At the r²SCAN+rVV10 level, Al substituting for Pb in Pb2ZrTiO6 in P4mm (1 in 6) shows a total magnetization of the cell of 1 μ_B and a highest spin magnetic moment among all atomic sites of 0.268 μ_B.

According to rev-vdW-DF2, a neutral N vacancy (site 1 of 2) in BN in P-6m2 (36-atom cell) has a total magnetization of the cell of 0.968 μ_B and a highest spin magnetic moment among all atomic sites of 0.090 μ_B.

At the PBE0 level, the point defect Cl_S (site 2 of 3) in 6H-zinc monosulfide (Cl doping level: 16.7%) (remark: doubtful) shows a total magnetization of the cell of 0.125 μ_B and a highest spin magnetic moment among all atomic sites of 0.048 μ_B.

According to DFT-r2SCAN, the point defect Pb_Al (site 2 of 5) in rhombohedral ordered AlP₀.₄As₀.₆ in R3m, No. 160 (substituted fraction x = 1/20) (remark: doubtful: the moment doesn't fit the electron count, so bands are partly filled on this k-mesh) has a total magnetization of the cell of 0.726 μ_B and a highest spin magnetic moment among all atomic sites of 0.075 μ_B.

According to DFT-PBEsol, the point defect Au_Pd in hexagonal Mg₂O₈Pd₃ in P6₃mc, No. 186 (substituted fraction x = 1/6) (remark: doubtful) has a total magnetization of the cell of 0.376 μ_B and a highest spin magnetic moment among all atomic sites of 0.120 μ_B.

At the PW91 level, the point defect Cd_Al in orthorhombic ordered Ga₀.₅Al₀.₅N in C222, No. 21 (in-plane biaxial strain of -1.5%, (110) orientation (pseudocubic {100}), 1-in-8 substitution) (remark: doubtful: the moment doesn't fit the electron count, so bands are partly filled on this k-mesh) shows a total magnetization of the cell of 0.616 μ_B and a highest spin magnetic moment among all atomic sites of 0.084 μ_B.

At the DFT-PBEsol level, the point defect V_In× in rhombohedral yttrium indate (YInO₃) in R32, No. 155 (30-atom supercell) shows a total magnetization of the cell of 2.999 μ_B and a highest spin magnetic moment among all atomic sites of 0.455 μ_B.

At the DFT-r2SCAN level, the point defect Bi_Se (site 4 of 5) in a sheet of SSe₅Sn₃ (substituted fraction x = 1/15) (remark: doubtful: the moment doesn't fit the electron count, so bands are partly filled on this k-mesh) shows a total magnetization of the cell of 0.778 μ_B and a highest spin magnetic moment among all atomic sites of 0.166 μ_B.

At the DFT-PBE level, the point defect P_Se in a sheet of molybdenum(IV) selenide (MoSe₂) (P doping level: 7.14%) shows a total magnetization of the cell of 1 μ_B and a highest spin magnetic moment among all atomic sites of 0.439 μ_B.

According to DFT-PBE, the point defect V_Sr× (6-fold site) in orthorhombic S₄SnSr₂ in Ama2, No. 40 (28-atom supercell) has a total magnetization of the cell of 2 μ_B and a highest spin magnetic moment among all atomic sites of 0.280 μ_B.

According to DFT-r2SCAN, P substituting for S in LiScS2 in R-3m (1 in 26) (remark: doubtful) has a total magnetization of the cell of 1 μ_B and a highest spin magnetic moment among all atomic sites of 0.392 μ_B.

At the AM05 level, the point defect Bi_Te (site 4 of 4) in rhombohedral ordered Cd₀.₇₅Hg₀.₂₅Te in R3m, No. 160 (substituted fraction x = 1/16) (remark: doubtful: the moment doesn't fit the electron count, so bands are partly filled on this k-mesh) shows a total magnetization of the cell of 0.554 μ_B and a highest spin magnetic moment among all atomic sites of 0.189 μ_B.

According to DFT-PBEsol, the point defect N_Li× in rhombohedral lithium nitrate (LiNO₃) in R3̄c, No. 167 (40-atom supercell) has a total magnetization of the cell of 1.998 μ_B.

At the DFT-PBEsol level, the point defect V_Zr× (site 2 of 2) in tetragonal ordered ZrSi₀.₅Ge₀.₅O₄ in I4̄, No. 82 (24-atom supercell) shows a total magnetization of the cell of 4 μ_B and a highest spin magnetic moment among all atomic sites of 0.595 μ_B.

According to DFT-PBEsol, Al substituting for Fe in ScBi2FeO6 in R3 (1 in 4) (remark: not the ground state) has a total magnetization of the cell of 15 μ_B and a highest spin magnetic moment among all atomic sites of 3.679 μ_B.

At the PBEsol+U level, the point defect Fe_Mo in a sheet of moly disulfide (MoS₂) (Fe doping level: 25%) shows a total magnetization of the cell of 2 μ_B and a highest spin magnetic moment among all atomic sites of 2.903 μ_B.

According to PBEsol+D3, the point defect V_P× in cubic ordered GaAs₀.₇₅P₀.₂₅ in P4̄3m, No. 215 (32-atom supercell) (remark: doubtful) has a total magnetization of the cell of 0.327 μ_B and a highest spin magnetic moment among all atomic sites of 0.029 μ_B.

According to r²SCAN+rVV10, the point defect V_In× (site 6 of 6) in triclinic AlAs₅In₆P₂ in P1, No. 1 (28-atom supercell) (remark: doubtful: the moment doesn't fit the electron count, so bands are partly filled on this k-mesh) has a total magnetization of the cell of 0.657 μ_B and a highest spin magnetic moment among all atomic sites of 0.217 μ_B.

At the revPBE+D3(BJ) level, the point defect Cuᵢ× in tetragonal scheelite IKO₄ (24-atom supercell) shows a total magnetization of the cell of 1 μ_B and a highest spin magnetic moment among all atomic sites of 0.416 μ_B.

According to DFT-PBEsol, the point defect Sn_Sc in rhombohedral AuO₂Sc in R3̄m, No. 166 (substituted fraction x = 1/7) (remark: doubtful) has a total magnetization of the cell of 0.925 μ_B.

At the DFT-PBEsol level, Cd substituting for Al (site 2 of 2) in ScGaAl2N4 in Pm (1 in 8) (remark: doubtful: the moment doesn't fit the electron count, so bands are partly filled on this k-mesh) shows a total magnetization of the cell of 0.782 μ_B and a highest spin magnetic moment among all atomic sites of 0.130 μ_B.

At the DFT (LDA) level, C substituting for N (site 3 of 8) in GeSi2N4 in Pm (6.25% C) shows a total magnetization of the cell of 1 μ_B and a highest spin magnetic moment among all atomic sites of 0.366 μ_B.

At the DFT-r2SCAN level, the point defect V_Mg× (site 1 of 2) in rhombohedral ordered Mg₀.₈Zn₀.₂O in R3̄m, No. 166 (40-atom supercell) shows a total magnetization of the cell of 2.005 μ_B and a highest spin magnetic moment among all atomic sites of 0.283 μ_B.

According to DFT-HSE06, I substituting for Se (site 1 of 3) in In3GaSe3S in P3m1 (1 in 12) (remark: doubtful) has a total magnetization of the cell of 0.000 μ_B and a highest spin magnetic moment among all atomic sites of 0.000 μ_B.